DFT results

Within DD-r2SCAN, a Si vacancy (V_{Si}) in zircon (ZrSiO₄) (total magnetization (μB): 1 for q = -3, 0 for q = -4) (remark: one charge is never the lowest (negative U); such values missed their lab check) is found to have a vertical emission energy if radiative (electron capture at charge -3) of 2.32 eV, a vertical photoionization energy (electron release from charge -4) of 5.80 eV, a vertical emission energy if radiative (hole capture at charge -4) of 1.88 eV and a vertical photoionization energy (hole release from charge -3) of 5.36 eV.
An O atom (neighbours In at 2.17 Å (which has 6 O), In at 2.20 Å (3 O), In at 2.23 Å (6 O), In at 2.34 Å (6 O); 3.5 Å from the defect) at an O vacancy (charge 0; the missing O was bonded to 3 In; nearest metals In at 1.7 Å, In at 1.8 Å, In at 2.8 Å, In at 3.3 Å and In at 3.7 Å) in amorphous In-Zn oxide (In:Zn = 2:1) (1 eV broadening, energy scale calibrated to ZnO's measured peak) was studied in LAK with a full core hole on r2SCAN geometries (remark: such values missed their lab check; a learned potential made the glass), where its onset of the O K-edge absorption (where the cross-section reaches 0.25 Mb) equals 530.97 eV, its centroid of the O K-edge absorption (over 528 to 548 eV) equals 537.95 eV, its peak energy of the O K-edge absorption (1st of 3 peaks) equals 533.2 eV, its peak energy of the O K-edge absorption (2nd of 3 peaks) equals 536.5 eV and its peak energy of the O K-edge absorption (3rd of 3 peaks) equals 538.6 eV.
The K–H complex (K_{Sn}–Hᵢ) in tetragonal SnO (charge 0, atom: K with 4 O at 2.60 to 2.79 Å, part of the defect) was studied in PBEsol ΔSCF on r2SCAN geometries (remark: such values missed their lab check, which had only other elements), where its core-level K 2p binding-energy shift (relative to K on Sn's site at charge -1) equals 0.46 eV.
Mg_Ga defect near the interface between amorphous Al₂O₃ and the amorphous InGaZnO₄ beneath it (distance to interface 2 = 0.2 Å, in a-InGaZnO₄, O coordination number 5) was studied in HSE06 (remark: one site in one model; involves a charge at which the stack's own anions bond to each other; this method missed its lab check), where its effective correlation energy U (charge 0) equals -0.27 eV.
Within transition-state theory on HSE06-D3(BJ)//r2SCAN+rVV10 with a ωB97M-V cluster correction, the reaction SnCl4(g) + H* → SnCl3* + HCl(g) (exchange with a surface group; the two bonds swap partners) at a surface Sn atom next to Ge on H-covered Ge(001)-2×1 (2.56 nm² cell) (remark: not checked against measurements) is found to have a log10 of the rate of crossing the barrier in s⁻¹ (from the gas at 1 Torr, per free site, 300 °C) of -6.3, a log10 of the rate of crossing the barrier in s⁻¹ (from the gas at 1 Torr, per free site, 400 °C) of -5.0, a log10 of the rate of crossing the barrier in s⁻¹ (from the gas at 1 Torr, per free site, 500 °C) of -4.0, a log10 of the rate constant of crossing the barrier in s⁻¹ (from the adsorbed state, 300 °C) of 0.3, a log10 of the rate constant of crossing the barrier in s⁻¹ (from the adsorbed state, 400 °C) of 2.3 and a log10 of the rate constant of crossing the barrier in s⁻¹ (from the adsorbed state, 500 °C) of 3.7.
Within TASK on r2SCAN geometries, heavily tellurium-doped GaSb (F-43m, 1.1×10²¹ dopant atoms/cm³ on 6.25% of the antimony sites) (periodically repeated neutral impurity, at the pure host's r2SCAN+rVV10 lattice constants, SOC not included) (remark: the same calculation in HSE06 missed its lab check) is found to have a rise of the absorption edge (undoped host with as many electrons in rigid bands) of 0.775 eV, an optical effective mass (undoped host with as many electrons in rigid bands) of 0.204 m_e and a unscreened plasma energy (undoped host with as many electrons in rigid bands) of 2.73 eV.
The reaction 1/2 I2(g) → I(surface) on InP(110) slab, initially bare, with I surface coverage of 12.2 atoms per square nanometre (cell area 1.47 nm²) was studied in r2SCAN+rVV10 (remark: this method missed its lab check on metals; a lower structure may exist; a rebuilt layer, which a real surface needn't reach), where its mean reaction energy (from zero up to this coverage) equals -0.99 eV and its mean reaction energy (from 10.9 per nm² up to this coverage) equals -0.49 eV.
Within optB88-vdW//rev-vdW-DF2, SiH3 adsorbed on Ru(10-15) precovered with 8.9 O per nm² (1.35 nm² cell) (remark: the same calculation in rev-vdW-DF2 missed its lab check on clean surfaces; the layer rearranges into a higher form than its reference, and a lower one may exist; the search may have missed a lower arrangement of the layer) is found to have a formation energy (against SiH4(g) and H2(g)) of -1.63 eV.
An O atom (bonded to 2 In and 1 Ga; 3.16 Å from the defect) at interstitial H (charge -1; as H on metal; nearest metals In at 1.8 Å, In at 2.1 Å, In at 2.3 Å, In at 2.8 Å and In at 3.5 Å) in amorphous In-Ga mixed oxide with a molar In-to-Ga ratio of 3:1 was studied in r2SCAN (remark: such values missed their lab check; a learned potential made the glass; usually not the lowest form at this charge), where its quadrupole coupling C_Q of ¹⁷O equals 5.76 MHz and its field-gradient asymmetry η equals 0.61.
Within PBEsol on HSE06 geometries, Y on Hf's site in HfZrO4 (Pc) (polar orthorhombic phase, Hf and Zr in alternate (001) planes, charge +1, spin 1, about C1 symmetry, nucleus: O with 2 Zr at 2.06 to 2.36 Å, 1 Hf at 2.17 Å and 1 O at 2.29 Å, 2.8 Å from the atom with the most spin) (remark: a lower, rearranged state exists; the defect's images may have set the spin's place) is found to have an isotropic ¹⁷O hyperfine coupling a of -13.8 MHz, an axial ¹⁷O hyperfine coupling b (A∥ = a + 2b) of -28.4 MHz, a quadrupole coupling eQVzz/h of ¹⁷O of -5.69 MHz and a net spin on the atom (in its Voronoi cell) of 0.375 electrons.
Within rev-vdW-DF2, atomic I adsorbed on Si-terminated MnP-type RhSi(011) (axes b < a < c) precovered with 12.6 Si per nm² (A = 1.58 nm²) (remark: the search may have missed a lower arrangement of the layer) is found to have a net Bader charge on the adsorbate of -0.45 e, a work function change on adsorption of 0.09 eV and a highest harmonic wavenumber of the adsorbate of 129 cm-1.
Within HSE06, the Al–Ti complex (Al_{Si}–Ti_{Hf}) in zircon-type HfSiO₄ (ground-state structure at each charge state q) (remark: not checked against measurements) is found to have a lowest principal value of the elastic dipole (positive if it expands the crystal) (charge -1, Fermi level at the valence band top) of -4.9 eV, a middle principal value of the elastic dipole (positive if it expands the crystal) (charge -1, Fermi level at the valence band top) of -4.5 eV and a highest principal value of the elastic dipole (positive if it expands the crystal) (charge -1, Fermi level at the valence band top) of 5.2 eV.
Cr on B's site in BN (F-43m) (charge -1, spin 2, about Cs symmetry, nucleus: Cr with 4 N at 1.84 to 1.87 Å, part of the defect and with the most spin) was studied in DD-PBE0 on HSE06 geometries, where its net spin on the atom (in its Voronoi cell) equals 3.253 electrons.
Within r2SCAN+rVV10 on rescaled rev-vdW-DF2 geometries, Si-terminated ZrSi₂(021) with one Si atom in the surface plane replaced by Sn (axes labelled so that c < a < b) (remark: the same calculation in rev-vdW-DF2 missed its lab check on pure metals) is found to have a substitution energy (Sn taken from solid α-Sn, Si returned to solid Si) of -0.20 eV and a segregation energy (from the like site 5.6 Å deep, negative if this site is favored) of -1.54 eV.
Within r2SCAN, S incorporated on the O sublattice (S_{O}) in monoclinic HfO₂ (charge -1, at a 3-fold site of O, C1 symmetry, atom: the defect's S, with 3 Hf and 5 O as neighbours) is found to have a single-atom (Einstein) wavenumber (stiffest axis, with all other atoms held) of 516 cm-1, a single-atom (Einstein) wavenumber (middle axis, with all other atoms held) of 326 cm-1 and a single-atom (Einstein) wavenumber (softest axis, with all other atoms held) of 219 cm-1.
Within optB88-vdW//rev-vdW-DF2, the reaction Pt(CH3)3(Cp)* + H* → Pt(CH3)2(Cp)* + CH4* on Pt(111) (remark: the same calculation in rev-vdW-DF2 missed its lab check) is found to have an activation barrier from the separately adsorbed reactants of 1.26 eV.
Within r2SCAN, an O atom (bonded to 1 In and 2 Ga; 2.72 Å from the defect) at an O vacancy holding one H (charge -1; as H on metal; the missing O was bonded to 2 In and 1 Ga; nearest metals Ga at 1.7 Å, In at 1.8 Å, In at 2.2 Å, Ga at 3.1 Å and Ga at 3.4 Å) in non-crystalline In–Ga–Zn oxide with [In]:[Ga]:[Zn] = 3:2:1 (remark: not checked against measurements; a learned potential made the glass; it may ionize in a larger cell; metals trap two of the electrons, and in HSE06 such forms are almost never as stable as charge +1; without the cell's charged background, about 0.2 eV higher per unit of positive charge; with the core hole its sign may differ) is found to have an initial-state O 1s binding-energy shift (relative to its element's mean in the defect-free film) of 0.42 eV and an initial-state O 1s binding-energy shift (relative to the same atom without the defect) of -0.11 eV.
wz-AlN with Y on 16.7% of all cation sites, ordered into alternate cation layers along c (stress: 0, cell: Al₄₀Y₈N₄₈, polarization switching: homogeneous, path: via layered hexagonal) was studied in LDA (remark: not checked against measurements), where its switching barrier equals 216.8 meV per formula unit and its energy of the reversed state relative to the start, with the dopants left in place equals -0.1 meV per formula unit.
An O atom (bonded to 3 Ga; 3.97 Å from the defect) at an O vacancy (charge +2; the missing O was bonded to 1 In and 2 Zn; nearest metals Zn at 2.0 Å, In at 2.2 Å, Zn at 2.4 Å, Ga at 2.7 Å and Ga at 2.7 Å) in InGaZnO₄ in the amorphous phase was studied in r2SCAN (remark: such values missed their lab check; a learned potential made the glass), where its quadrupole coupling C_Q of ¹⁷O equals 4.98 MHz and its field-gradient asymmetry η equals 0.46.
HfCp(NMe2)3 adsorbed on hydroxylated wurtzite ZnO(0001), with 5.6 bridging OH per nm² (adsorbed without dissociation, 0.92/nm²) was studied in rev-vdW-DF2//r2SCAN+rVV10 (remark: not checked against measurements; partly dissociated, with a bond stretched by over 18%; the slab has an unscreened polarization field; a bond of the surface opens), where its adsorption energy (negative if bound) equals -1.99 eV.
Within optB86b-vdW, a single GaS sheet placed on a single polar sheet of CuGaP₂Se₆ (√3×√3/1×1 supercell, twist angle 30°, polar layer strained to match, its polarization pointing away from GaS, which is on its Cu-free side) (remark: not checked against measurements; the polarity is only the starting one, as the polar layer doesn't keep both) is found to have a valence band maximum relative to the vacuum above of -5.143 eV and a conduction band minimum relative to the vacuum above of -4.579 eV.
Within rev-vdW-DF2, N at a subsurface interstitial site of Mo(100) (nitrogen overlayer of 10.1 atoms/nm² (8 per cell), most loosely bound atom at its most stable interstitial site within a depth of 2.15 Å, others left adsorbed) is found to have a height of N above the clean surface's top atoms of -1.06 Å, a distance from N to the nearest Mo of 2.01 Å, a distance from N to the nearest other N of the layer of 2.91 Å and a Bader charge of N of -1.35 e.
Within LAK on r2SCAN geometries, an In atom (bonded to 5 O; 2.80 Å from the defect) at interstitial H (charge +1; as a hydroxyl; nearest metals In at 2.7 Å, In at 2.7 Å, In at 2.8 Å, Ga at 3.0 Å and Ga at 3.4 Å) in amorphous In-Ga mixed oxide with a molar In-to-Ga ratio of 1:1 (remark: such values missed their lab check, which had only other elements; a learned potential made the glass) is found to have a quadrupole coupling C_Q of ¹¹⁵In of 292 MHz.
An ordered alloy with Nb substituting for 1 of 16 Cu atoms in Cu (Fm3̄m) (Cu₁₅Nb, no net charge, symmetry Im-3m, stretched along [110], other stresses zero) was studied in PBEsol, where its true tensile stress (at 10% tensile strain) equals 3.09 GPa.